We ran r2SCAN+rVV10 with PBEsol's Born charges and ε∞ on Si-doped rutile TiO2 (1 Si replacing Ti in 8 formula units) (pseudomorphic (101) film on IrO2, single-domain P-1 phase, ideal rutile frame, at 0 K and constant strain) (remark: this method missed its lab check; undoped rutile TiO2 comes out much too soft) and found that its mean static permittivity is 101, its static permittivity normal to the film is 114, its static permittivity along a is 95.6, its static permittivity along b is 82.2 and its static permittivity along c is 125. We ran LDA on tetragonal P42/nmc Hf0.5Zr0.5O2 with Ce substituting 6.25% of the cations (epitaxially strained to the (111) plane of the polar phase at 0% biaxial strain, in its own lowest-energy orientation, single Hf15Zr15Ce2O64 SQS) (remark: the same calculation in r2SCAN+rVV10 missed its lab check; functionals disagree widely) and found that its mean static permittivity (at fixed strain) is 46.1, its static permittivity normal to the film (at fixed strain, with its fourfold axis at about 55° to the film's normal) is 46.5, its lowest principal static permittivity (at fixed strain) is 20.8, its middle principal static permittivity (at fixed strain) is 53.9 and its highest principal static permittivity (at fixed strain) is 63.5. When Ruddlesden-Popper Sr3Ti2O7 in which La occupies 2 of the Sr sites and Al occupies 2 of the Ti sites in each 2-formula-unit cell (lowest arrangement found, stress-free, space group Cmcm, the ideal Ruddlesden-Popper cell's axes a ≤ b, single domain at 0 K and fixed strain) is calculated with LDA (remark: the same calculation in r2SCAN+rVV10 missed its lab check), the mean static permittivity is 27.4, the static permittivity along a is 31.7, the static permittivity along b is 31.7 and the static permittivity along c is 18.8. When monoclinic HfO2 (P21/c) (lattice-matched to the polar phase's (101) plane under -2% biaxial strain, in its own preferred orientation by energy) is calculated with PBEsol (remark: not checked against measurements; the monoclinic phase is strongly distorted), the mean static permittivity (at fixed strain) is 28.8, the static permittivity normal to the film (at fixed strain, with its long axis at about 45° to the film's normal, its twofold axis in the film's plane and the normal within its acute angle) is 22.1, the mean optical permittivity is 4.94, the lowest principal static permittivity (at fixed strain) is 16.4, the middle principal static permittivity (at fixed strain) is 23.5 and the highest principal static permittivity (at fixed strain) is 46.6.